First-principles data

r2SCAN molecular dynamics predicts that the recoil ejection of Ga from the surface of reconstructed clean β-Ga2O3(010) (kick 25° from the outward normal at a random open azimuth to the Ga atom, which has 4 Ga-O bonds to the surface and lies 0.29 Å below the highest atom, 1.37 nm² cell at 0 K, one trajectory after a recoil of 15.52 eV) has an attractive force drawing Ga back to the surface after 9.76 fs of 4.78 eV/Å, an attractive force drawing Ga back to the surface after 19.12 fs of 4.49 eV/Å, an attractive force drawing Ga back to the surface after 29.64 fs of 2.92 eV/Å, an attractive force drawing Ga back to the surface after 41.08 fs of 1.37 eV/Å, an attractive force drawing Ga back to the surface after 55.33 fs of 1.64 eV/Å and an attractive force drawing Ga back to the surface after 68.4 fs of 1.51 eV/Å.
r2SCAN+rVV10 predicts that the reaction Si-O + HCl → Si-Cl + H-O of one molecule with one Si-O bond in densified a-SiO2 (at one 1.64 Å bond picked for a low transition state, with the attacked Si bonded to 4 O, and the leaving O to 2 Si at an angle of 133° to the bond, at the transition state) (remark: the glass is a bond-switching model; a higher saddle may lie on the way) has a net atomic charge on the attacked Si (Bader) of 3.22 e, a net Bader charge on the departing O of -1.56 e, a net Bader charge on the reacting molecule's Cl of -0.68 e and a net atomic charge of the transferred H from Bader analysis of 0.63 e.
rev-vdW-DF2 gives the band of the symmetric C-H stretch of CH3 bonded to Si (3 modes per cell) at the reacting site before the step O-SiMe3* + TiCl4 → O-TiCl3* + SiMe3Cl (earlier: SiMe3(NMe2) binds at O-H and loses NMe2 as HNMe2) on hydroxylated α-Al2O3(0001), with 15.3 bridging OH per nm² (1.4 nm² cell) (remark: not checked against measurements) an IR intensity per cell with the field normal to the surface of 2.0 km/mol.
rev-vdW-DF2 predicts that the Sb_3 cluster on a 1T-SnS2 monolayer (lowest form found, unreacted with the surface) (remark: the same calculation in r2SCAN+rVV10 missed its lab check) has a cluster binding energy per atom vs. separated adatoms on the surface (positive = bound) of 0.88 eV, a dissociation energy for loss of one atom as an isolated adatom of 1.74 eV and an average binding energy per atom of the supported cluster, free-atom reference (positive = bound) of 2.39 eV.
r²SCAN predicts that a C dangling bond with three Si neighbors and an added H atom near the polar 4H-SiC/SiO2 interface in model 2 (0.9 Å into the 4H-SiC from interface 2, the C face, (000-1), of 4H-SiC against SiO2) (remark: one site in one model; this method missed its lab check) has a bond length C-H (q = 0) of 1.095 Å, a ν̃_harm(C-H), charge state 0 of 3058 cm⁻¹, an anharmonically corrected C-H stretching frequency, q = 0 of 2944 cm⁻¹, a harmonic ω(C-D) at charge state 0 of 2246 cm⁻¹ and an anharmonic C-D stretching frequency, charge state 0 of 2183 cm⁻¹.
RPBE predicts that substitutional S on the Co site at the coincidence-site interface of Si-terminated CoSi2(111) and Ta-terminated WC-structured TaN(0001) (one solute atom per 0.86 nm², matched at 7:12 surface cells, rotated by 10.9°, TaN strained by -2.2% and -2.2%) (remark: not checked against measurements; an idealized interface, with no sites tried inside the TaN) has a ΔE_seg for the lowest-energy segregation site, bulk CoSi2 substitutional reference (negative = attractive) of -0.14 eV.
HSE06 ΔSCF on r2SCAN+rVV10 geometries gives a Si atom (bonded to 4 C) of intact adsorbed SiMe4 on clean monoclinic HfO2(001) surface (coverage 0.95 per nm²) (remark: its lab check passed, but had no case like this; the surface is metastable, as it has a lower form) a Si 2p3/2 binding energy (referenced to the vacuum level of the adsorbate-free surface, calibrated to one measured line) of 105.76 eV.
RPBE//rev-vdW-DF2 gives the loss of one N atom from adsorbed N2O to the Mo(110) surface, leaving NO* and N*, at a CH2CHCHCH2 precoverage of 1.8 per nm² (1.12 nm² cell) (remark: the layer has a lower arrangement that the search missed; the layer rearranges into a higher form than its reference, and a lower one may exist; the clean surface's value is doubtful) a transition-state energy relative to that on the clean surface, both referenced to the gas phase of 0.04 eV.
r²SCAN predicts that a Zn atom (bonded to 4 O; 2.92 Å from the defect) at interstitial H (charge -1; as a hydroxyl; nearest metals Zn at 2.4 Å, In at 2.4 Å, Zn at 2.4 Å, In at 2.5 Å and Zn at 2.9 Å) in amorphous indium gallium zinc oxide with an atomic ratio of In:Ga:Zn = 5:1:6 (remark: such values missed their lab check; a learned potential made the glass; the structure isn't a minimum in HSE06; it may ionize in a larger cell; metals trap two of the electrons, and in HSE06 such forms are almost never as stable as charge +1) has a ⁶⁷Zn quadrupole coupling C_Q (eQV_zz/h) of -16.1 MHz and a quadrupolar asymmetry of 0.62.
ωB97M-V//ωB97X-D3(BJ) predicts that an intermediate of the gas-phase silylation Ni(CH2CHCH2)Cp + Si2Cl6 → Ni(SiCl3)Cp + SiCl3CH2CHCH2 (singlet, whose only reacting bonds are the old Ni-C and the new Ni-Si) (remark: not checked against measurements) has an enthalpy at 298 K with respect to the infinitely separated reactants of -26.9 kJ/mol.
LAK with a full core hole on r2SCAN geometries gives a hydroxyl's O at interstitial H (charge +1) in amorphous indium gallium zinc oxide with an atomic ratio of In:Ga:Zn = 3:1:2 (remark: such values missed their lab check; a learned potential made the glass; some sites aren't minima in HSE06; some sites include a lasting rearrangement of the glass) a 1σ spread in the O K-edge centroid shift across 29 sites of 0.24 eV, a per-atom defect-induced shift of the O K-edge centroid, averaged over the 3 O sites coordinated by 2 In of 1.05 eV, a site-averaged oxygen K-edge X-ray absorption centroid shift (9 sites bonded to 2 indium and 1 zinc atoms, each referenced to the same atom without the defect) of 0.95 eV and a per-atom defect-induced shift of the O K-edge centroid, averaged over the 6 O sites coordinated by 3 In of 0.98 eV.
r²SCAN gives an In atom (bonded to 5 O; 2.78 Å from the defect) at interstitial H (charge +1; as a hydroxyl; nearest metals Zn at 2.5 Å, Zn at 2.5 Å, In at 2.6 Å, In at 2.7 Å and In at 2.8 Å) in amorphous indium gallium zinc oxide with an atomic ratio of In:Ga:Zn = 1:3:2 (remark: not checked against measurements; a learned potential made the glass; without the cell's charged background, about 0.2 eV higher per unit of positive charge; with the core hole its sign may differ) an initial-state ΔBE(In 1s) vs. the In mean in the defect-free film of -0.03 eV and an initial-state indium 1s core-electron binding energy minus that of the same atom without the defect of 0.06 eV.
r2SCAN+rVV10 + harmonic transition-state theory on rescaled rev-vdW-DF2 geometries and vibrations predicts that oxygen outdiffusion at the ruthenium (10-11) surface (the most weakly bound atom of an adsorbed layer of 4.5 O atoms/nm² (3 per cell), with the others left on the surface, from its most stable site 2.15 to 4.3 Å deep to that up to 2.15 Å deep) (remark: not checked against measurements) has a log₁₀ rate constant (s⁻¹) at 200 °C of -3.4, a log₁₀ rate constant (s⁻¹) at 300 °C of -0.5 and a log₁₀ rate constant (s⁻¹) at 400 °C of 1.5.
r²SCAN gives a complex of a substitutional scandium impurity at the silicon site and an oxygen interstitial in 4H-silicon carbide (4H polytype, charge 0, Cs symmetry, local vibrational mode: the highest of 2, mainly a stretch of C-O) a harmonic wavenumber of 1244 cm⁻¹, a harmonic frequency ω with the defect oxygen atom labeled as ¹⁸O instead of ¹⁶O of 1212 cm⁻¹ and a harmonic wavenumber for ¹²C → ¹³C isotopic substitution at a site 1.36 Å from the O atom of the defect of 1220 cm⁻¹.
binary-encounter-Bethe (BEB) theory on G0W0 levels//ωB97X-D3(BJ) predicts that gaseous Si2H6 (name: disilane) (remark: not checked against measurements) has an electron-impact total ionization cross section (TICS) at 12 eV of 0.194 Å², an electron-impact total ionization cross section (TICS) at 15 eV of 1.61 Å², an electron-impact total ionization cross section (TICS) at 20 eV of 4.20 Å², an electron-impact total ionization cross section (TICS) at 30 eV of 7.52 Å², an electron-impact total ionization cross section (TICS) at 50 eV of 9.38 Å² and an electron-impact total ionization cross section (TICS) at 70 eV of 9.35 Å².
TASK predicts that Au on Si's site near the interface of pseudomorphic Si0.75Ge0.25 on Si(001) (2.1 Å into the Si0.75Ge0.25 from interface 1, at a site bonded to 4 Si) (remark: one site in one model) has a U_eff = E(q+1) + E(q−1) − 2E(q) at q = 0 of 0.28 eV and a U_eff = E(q+1) + E(q−1) − 2E(q) at q = -1 of 0.61 eV.
PW6B95-D3(BJ)//ωB97X-D3(BJ) predicts that the gas-phase abstraction Mo((CH3)3CN)2(N(CH3)2)2 + OH → Mo(CH3C(CH2)(CH3)N)((CH3)3CN)(N(CH3)2)2 + H2O (remark: the same calculation in ωB97M-V missed its lab check on transition metals' reaction enthalpies; a species has a lower, rearranged form) has a reaction enthalpy ΔHr (298 K) of -60.7 kJ/mol.
BEEF-vdW on rev-vdW-DF2 geometries gives an ordered monolayer of the amine C12H27N (R-NH2 → RNH2*, R = dodecyl) on bare θ-TaN(0001), ending in Ta (remark: this kind of calculation missed its lab check) a surface coverage that minimizes the energy per molecule (out of 3.84, 4.48 and 5.38) of 4.48 molecules/nm².
rev-vdW-DF2 predicts that AlH2Cp adsorbed on Al-terminated NiAl(100) (remark: this method missed its lab check; an adsorbate's ring lies on the surface, and has nearly left its metal) has a formation energy (against AlH2Cp(g)) of -3.44 eV and a formation energy with Al(s), CH4(g) and H2(g) as reference states of 3.15 eV.
HSE06 predicts that substitutional antimony in cubic diamond (carbon) (charge 0, spin 1/2, about C3v symmetry, nucleus: C with 4 C at 1.53 to 1.57 Å, 2.97 Å from the atom with the most spin, mean of 3 alike) (remark: the cell is far too small for this state) has a ¹³C isotropic hyperfine parameter a_iso of 40.3 MHz, a dipolar part of the ¹³C hyperfine interaction, (A∥ − A_iso)/2 of 0.90 MHz, a spin-up minus spin-down electron count in the atom's Voronoi cell of 0.013 electrons, a local s-channel spin population (PAW-sphere projection) of 0.005 electrons and an atomic p spin population ρp (PAW sphere) of 0.003 electrons.
DLPNO-CCSD(T)/CBS//B3LYP-D4 plus ωB97M-V/SMD solvation predicts that the aqueous cleavage of the Si-Si bond of SiF3-SiH2SiH3 (a cluster model of silicon) by HF2⁻ (3 further explicit waters, etchant at 1 mol/L, an alternative to the lowest path found, associative path) (remark: this method missed its lab check; rough, as a constrained structure stands in for a saddle) has a Gibbs free energy barrier at 25 °C (largest rise from the reactants or any preceding minimum) of 60.1 kJ/mol.
r²SCAN gives the Cu-N pair (Cu on Ru's site and interstitial N) in RuAl (space group Pm-3m) (CsCl type structure, 108-site supercell) (remark: not checked against measurements) a binding energy of the lowest-energy configuration found (positive = attractive) of -0.070 eV.
rev-vdW-DF2 gives H diffusion into the W(110) surface (the most weakly bound atom of an adsorbed layer of 10.5 H atoms/nm² (6 per cell), with the others left on the surface, from its most stable site up to 2.15 Å deep to that 2.15 to 4.3 Å deep) (remark: not checked against measurements) a preexponential factor A at 300 °C of 1.1e+13 s⁻¹.
B2GP-PLYP-D3(BJ)//ωB97X-D3(BJ) gives the gas-phase dissociative electron attachment e⁻ + SbCl2(NEt2) → SbCl(NEt2) + Cl⁻ (remark: not checked against measurements) a thermochemical onset at 0 K of -0.04 eV.